Computed values

1. transition state of the first step in aqueous-phase Si-Ge cleavage of the SiGe model compound SiH2(GeH3)-GeH3 by F⁻, 1 further explicit water, etchant at 1 mol/L, associative path; at this point: Si-F forms: ωB97M-V/SMD//B3LYP-D4 Si(central)–Ge(leaving) Wiberg index 0.99, partial charge on the central Si from IAO population analysis 0.41 e, IAO partial charge of the leaving germanium atom 0.23 e, Wiberg bond index of the forming Si–F bond 0.11
2. FeCl2 surface with (10-14) orientation, reaction Fe(py)* + 2 Cl* → Fe vacancy + FeCl2(py)(g) (py = pyridine) at a top Fe atom (originally bonded to 5 Cl), 1.50 nm² cell: r²SCAN+rVV10 (remark: not checked against measurements; includes a rearrangement of the surface; the vacancy's form may be peculiar to r2SCAN+rVV10) etch product desorption energy 2.17 eV
3. 3C-SiC (F-43m), W on Si's site, charge +1, 1 unpaired electron: r2SCAN meta-GGA W-C bond length (4 nearest C atoms) 1.99 angstrom
4. β-Si3N4(0001) covered with OH (6.0 nm⁻²) and NH (6.0 nm⁻²), band of the bend of NH bonded to two Si (mixed with the antisymmetric Si-N stretch of NH bonded to two Si; one mode per cell) at the reacting site after the step O-H* + SiMe3(NMe2) → O-SiMe3* + HNMe2, 1.5 nm² cell: DFT (PBEsol) (remark: such values missed their lab check in r2SCAN+rVV10; the product may have lower forms) wave number (harmonic) 1137 1/cm
5. hafnon (hafnium(IV) silicate), F on the O site next to Ti on the Hf site, charge 0, spin 1/2, about Cs symmetry: PBEsol on HSE06 geometries N↑ − N↓ summed over all F atoms 0.02 electrons, N↑ − N↓ summed over all Hf atoms 0.01 electrons, N↑ − N↓ summed over all O atoms 0.06 electrons, N↑ − N↓ summed over all Si atoms 0.01 electrons, N↑ − N↓ summed over all Ti atoms 0.90 electrons
6. HfZrO4 (Pc), Co on Hf's site, polar orthorhombic phase, Hf and Zr in alternate (001) planes, charge 0, spin 5/2, about C1 symmetry, nucleus: O with 1 Co at 2.00 Å, 1 Hf at 2.35 Å and 1 Zr at 2.37 Å, 2.0 Å from the atom with the most spin: r²SCAN on HSE06 geometries (remark: a lower, rearranged state exists) eQV_zz/h at the ¹⁷O nucleus -9.79 MHz, site spin magnetisation (Voronoi-cell integration) 0.822 electrons
7. amorphous LaAlO3, reaction Al-O + H2O → Al-OH + H-O of one molecule with one Al-O bond, at one 1.73 Å bond picked as typical, with the attacked Al bonded to 4 O, and the leaving O to 2 Al and 2 La at angles of 84°, 118° and 131° to the bond: r²SCAN on r²SCAN+rVV10 geometries (remark: barely checked against measurements; a learned potential made the glass; other bonds change too; probably about 0.2 eV too low, to judge by coupled cluster on molecules; the search is unsure in glasses with a metal; the attacked bond doesn't fully break) TS energy (relative to the isolated molecule and bare glass) 1.28 eV
8. alpha-aluminum(III) oxide (R-3c), F on the O site next to F on the O site, charge +1, spin 1/2, about C2 symmetry, nucleus: Al with 4 O at 1.80 to 1.99 Å, with the most spin, mean of 2 alike: DD-PBE0 on HSE06 geometries (remark: this charge is never the stable one; the isotropic part lacks core polarization) ²⁷Al Fermi contact coupling A_iso 609 MHz, ²⁷Al anisotropic hyperfine constant b (A∥ = a + 2b) 24.9 MHz
9. the reaction HCO* → CO* + H* on Al/Ru-terminated RuAl(110): optB88-vdW//rev-vdW-DF2 (remark: not checked against measurements) ΔE of reaction with adsorbates at infinite separation -0.86 eV
10. ditantalum carbide (Ta2C) (P-3m1), Be diffusing by the vacancy mechanism, on Ta's site, paired with a vacancy of Ta: r2SCAN meta-GGA QTAIM (Bader) net atomic charge of Be at the saddle point 1.45 e, magnetic moment of Be at the transition state 0 μB, defect relaxation volume in the saddle-point configuration -5.5 Å^3, shortest Be-C interatomic distance at the saddle point 1.93 angstrom
11. a-SiO2 (1.4 free OH nm⁻²), etch step (*O)SiF3 + H2O(g) → *OH + SiF3(OH)(g) (H2O breaking the last Si-O back bond; once the site has reacted with 2 HF), at the Si that starts bonded to F at 1.56, F at 1.57, F at 1.58 and O at 1.59 Å, whose 1.59 Å bond breaks, 1.45 nm² cell: transition-state theory on rev-vdW-DF2//r²SCAN+rVV10 (remark: r2SCAN+rVV10 missed its lab check on barriers; a higher saddle may lie on the way; one patch of a glass that a learned potential made; one site of one small amorphous model; the surface is metastable, as it has a lower form) base-10 logarithm of the reaction rate in s⁻¹ per unoccupied site, starting from the gaseous reactant at 1 Torr and 25 °C -4.2, base-10 logarithm of the reaction rate in s⁻¹ per unoccupied site, starting from the gaseous reactant at 1 Torr and 250 °C -1.8, base-10 logarithm of the reaction rate in s⁻¹ per unoccupied site, starting from the gaseous reactant at 1 Torr and 600 °C -0.4, log₁₀[k(25 °C)/s⁻¹] for reaction from the adsorbed complex -0.5, log₁₀[k(250 °C)/s⁻¹] for reaction from the adsorbed complex 5.2, log₁₀[k(600 °C)/s⁻¹] for reaction from the adsorbed complex 8.3
12. In vacancy in the interfacial region of pseudomorphic In0.5Ga0.5As on InP(001), 2.2 Å into the In0.5Ga0.5As from interface 1, at a site bonded to 4 As: HISS (remark: one site in one model; a metastable level in HSE06; a broken-symmetry spin state; the same calculation in HSE06 missed its lab check) -1/-2 CTL relative to the In0.5Ga0.5As VBM 0.63 eV
13. ferroelectric orthorhombic hafnium(IV) oxide, Si on the Hf site next to a H interstitial, charge 0, spin 1/2, about C1 symmetry, nucleus: H with 1 O at 1.00 Å and 1 Hf at 2.57 Å, part of the defect, 1.88 Å from the atom with the most spin: r²SCAN on HSE06 geometries (remark: this charge is never the stable one; the electron may be partly the host's own) isotropic component of the ¹H hyperfine tensor 5.57 MHz, ¹H anisotropic hyperfine constant b (A∥ = a + 2b) 36.7 MHz, site spin magnetisation (Voronoi-cell integration) 0.219 electrons
14. CH3OH adsorbed on the Mo(110) surface precovered with 10.7 × 10^14 O atoms/cm², 1.12 nm² cell: rev-vdW-DF2 (remark: the layer has a lower arrangement that the search missed) total net Bader charge summed over the adsorbate atoms 0.08 e, Δφ on adsorption -0.93 eV, highest harmonic wavenumber of the adsorbate 3486 1/cm
15. amorphous In-Zn oxide (In:Zn = 1:3), Zn atom (bonded to 4 O; 3.37 Å from the defect) at an O vacancy with one H 4.1 Å away (charge -1; as H on metal; the missing O was bonded to 1 In and 3 Zn; the metals nearest to the vacant site are In at 1.4 Å, Zn at 1.8 Å, Zn at 2.1 Å, Zn at 2.7 Å and Zn at 3.3 Å): r2SCAN meta-GGA (remark: such values missed their lab check; a learned potential made the glass; it may ionize in a larger cell; metals trap two of the electrons, and in HSE06 such forms are almost never as stable as charge +1) electric quadrupole interaction constant C_Q(⁶⁷Zn) 18.9 MHz, quadrupolar asymmetry parameter η_Q 0.68
16. A-lanthanum sesquioxide, N on the O site next to a vacant O site, charge 0, spin 1/2, on the O site with 6 La at a mean 2.73 Å and the O site with 4 La at a mean 2.39 Å, about Cs symmetry, nucleus: La with 6 O at 2.36 to 2.85 Å and 1 N at 2.41 Å, 5.49 Å from the atom with the most spin: HSE06 hybrid DFT (remark: the isotropic part lacks core polarization) eigenvalue of the ¹³⁹La hyperfine interaction tensor with the smallest absolute value 13.1 MHz, ¹³⁹La A-tensor principal component (intermediate in magnitude) 13.3 MHz, largest-magnitude principal value of the ¹³⁹La hyperfine tensor 13.7 MHz